DFT results

At the PBEsol on HSE06 geometries level, a Nb-on-Mg substitution in magnesia (MgO) (Fm$\bar{3}$m) (charge +2, spin 1/2, about D4h symmetry) shows a total spin population on the Mg atoms of 0.03 electrons, a total spin population on the Nb atoms of 0.72 electrons and a total spin population on the O atoms of 0.26 electrons.